{"formula": "CrGaSe8V3", "sg": "R3m", "xc": "r2SCAN", "Se c-axis RMS displacement at 298 K [Å]": 0.087, "Se RMS displacement ⊥ c at 298 K [Å]": 0.087}
{"formula": "BiMg3Sb", "sg": "P2_1/m", "xc": "r2SCAN+rVV10", "RMS atomic displacement (Mg, a axis, 298 K) [Å]": 0.147, "root mean square displacement (RMSD) of Mg along the crystallographic b axis at 298 K [Å]": 0.132, "Mg c-axis RMS displacement at 298 K [Å]": 0.131, "RMS atomic displacement (Bi, a axis, 298 K) [Å]": 0.131, "root mean square displacement (RMSD) of Bi along the crystallographic b axis at 298 K [Å]": 0.153, "Bi c-axis RMS displacement at 298 K [Å]": 0.119}
{"formula": "Ge3Ti5", "sg": "P6_3/mcm", "xc": "r2SCAN", "Ti c-axis RMS displacement at 298 K [Å]": 0.071, "Ti RMS displacement ⊥ c at 298 K [Å]": 0.067, "Ge c-axis RMS displacement at 298 K [Å]": 0.073, "Ge RMS displacement ⊥ c at 298 K [Å]": 0.063}
{"formula": "MnPtSe4", "sg": "C2/m", "xc": "r2SCAN+rVV10", "RMS atomic displacement (Se, a axis, 298 K) [Å]": 0.106, "root mean square displacement (RMSD) of Se along the crystallographic b axis at 298 K [Å]": 0.089, "Se c-axis RMS displacement at 298 K [Å]": 0.090}
{"formula": "Ba4Ir3O12Ta", "sg": "R-3m", "xc": "r2SCAN", "O c-axis RMS displacement at 298 K [Å]": 0.085, "O RMS displacement ⊥ c at 298 K [Å]": 0.086}
{"formula": "weberite-type La3NbO7", "sg": "Pnma", "xc": "r2SCAN", "RMS atomic displacement (O, a axis, 298 K) [Å]": 0.087, "root mean square displacement (RMSD) of O along the crystallographic b axis at 298 K [Å]": 0.103, "O c-axis RMS displacement at 298 K [Å]": 0.130}
{"formula": "Sr2FePdO6", "sg": "R-3", "xc": "r2SCAN+U", "Sr c-axis RMS displacement at 298 K [Å]": 0.088, "Sr RMS displacement ⊥ c at 298 K [Å]": 0.088, "Fe c-axis RMS displacement at 298 K [Å]": 0.067, "Fe RMS displacement ⊥ c at 298 K [Å]": 0.067, "Pd c-axis RMS displacement at 298 K [Å]": 0.059, "Pd RMS displacement ⊥ c at 298 K [Å]": 0.057}
{"formula": "YSc3(BO3)4", "sg": "P-1", "xc": "r2SCAN", "RMS atomic displacement (B, a axis, 298 K) [Å]": 0.067, "root mean square displacement (RMSD) of B along the crystallographic b axis at 298 K [Å]": 0.075, "B c-axis RMS displacement at 298 K [Å]": 0.072, "RMS atomic displacement (O, a axis, 298 K) [Å]": 0.074, "root mean square displacement (RMSD) of O along the crystallographic b axis at 298 K [Å]": 0.088, "O c-axis RMS displacement at 298 K [Å]": 0.083}
{"formula": "SiTe2", "sg": "Ibam", "xc": "r2SCAN+rVV10", "RMS atomic displacement (Si, a axis, 298 K) [Å]": 0.150, "root mean square displacement (RMSD) of Si along the crystallographic b axis at 298 K [Å]": 0.154, "Si c-axis RMS displacement at 298 K [Å]": 0.142, "RMS atomic displacement (Te, a axis, 298 K) [Å]": 0.158, "root mean square displacement (RMSD) of Te along the crystallographic b axis at 298 K [Å]": 0.171, "Te c-axis RMS displacement at 298 K [Å]": 0.163}
{"formula": "B7FO13Zn3", "sg": "R3c", "xc": "r2SCAN", "F c-axis RMS displacement at 298 K [Å]": 0.107, "F RMS displacement ⊥ c at 298 K [Å]": 0.091}
{"formula": "AuBa2O4Sc", "sg": "P4/mmm", "xc": "r2SCAN", "O c-axis RMS displacement at 298 K [Å]": 0.097, "O RMS displacement ⊥ c at 298 K [Å]": 0.112}
{"formula": "Lu2O5Ti", "sg": "Pnma", "xc": "r2SCAN", "RMS atomic displacement (O, a axis, 298 K) [Å]": 0.078, "root mean square displacement (RMSD) of O along the crystallographic b axis at 298 K [Å]": 0.072, "O c-axis RMS displacement at 298 K [Å]": 0.078}
{"formula": "MgZrNi2Sb2", "sg": "I-42d", "xc": "r2SCAN", "Mg c-axis RMS displacement at 298 K [Å]": 0.087, "Mg RMS displacement ⊥ c at 298 K [Å]": 0.091, "Zr c-axis RMS displacement at 298 K [Å]": 0.064, "Zr RMS displacement ⊥ c at 298 K [Å]": 0.063, "Ni c-axis RMS displacement at 298 K [Å]": 0.072, "Ni RMS displacement ⊥ c at 298 K [Å]": 0.072}
{"formula": "CrO4Sn", "sg": "P2_1/c", "xc": "r2SCAN+U", "RMS atomic displacement (Cr, a axis, 298 K) [Å]": 0.057, "root mean square displacement (RMSD) of Cr along the crystallographic b axis at 298 K [Å]": 0.058, "Cr c-axis RMS displacement at 298 K [Å]": 0.059, "RMS atomic displacement (Sn, a axis, 298 K) [Å]": 0.062, "root mean square displacement (RMSD) of Sn along the crystallographic b axis at 298 K [Å]": 0.057, "Sn c-axis RMS displacement at 298 K [Å]": 0.054}
{"formula": "GdK3O7Si2", "sg": "P6_3/mcm", "xc": "r2SCAN", "O c-axis RMS displacement at 298 K [Å]": 0.122, "O RMS displacement ⊥ c at 298 K [Å]": 0.123}
{"formula": "Ca2CuF2O2", "sg": "I4/mmm", "xc": "r2SCAN", "Ca c-axis RMS displacement at 298 K [Å]": 0.083, "Ca RMS displacement ⊥ c at 298 K [Å]": 0.081, "Cu c-axis RMS displacement at 298 K [Å]": 0.084, "Cu RMS displacement ⊥ c at 298 K [Å]": 0.060, "O c-axis RMS displacement at 298 K [Å]": 0.109, "O RMS displacement ⊥ c at 298 K [Å]": 0.079}